Calculated properties

compound; space group; case; method; remark; result; experiment
PdRbCsS2 (010) surface; Imm2; 11.0 Å film; PBEsol; -; electron affinity 3.45 eV; -
La3Au2Ag3; P31m; Cu substituting for Au, 1 in 6; r2SCAN; -; density of states within about 0.4 eV of the Fermi level 0.735 states/eV per atom; -
Mg2CdZn5O8; P3m1; neutral Zn interstitial, 48-atom cell, from the pure elements; MS-PBEl; doubtful: it includes the strain energy of another functional's geometry; formation energy 1.93 eV; -
1T-niobium ditelluride; -; isolated sheet, 2 layers; MVS; -; calculated band gap 0.00 eV; bulk NbTe2 (phase not stated): band gap 0 eV (metallic, no gap)
MgPb3S3Se; P1; neutral Pb vacancy (site 2 of 3), 32-atom cell; HSE06; -; "calculated widest gap near the Fermi level 1.433 eV; calculated gap between filled and empty levels 0.000 eV"; -
Cd4SnS3Te2; Cm; neutral Cd vacancy (site 2 of 4), 30-atom cell, from the pure elements; OFR2; doubtful: it includes the strain energy of another functional's geometry; formation energy 1.03 eV; -
IrBa2O3 (010) surface; Immm; 4.0 Å film; r²SCAN+D3(BJ); -; surface energy 0.99 J/m²; -
RhNiMo6; Pm-3; -; HSE06; -; calculated band gap 0.00 eV; -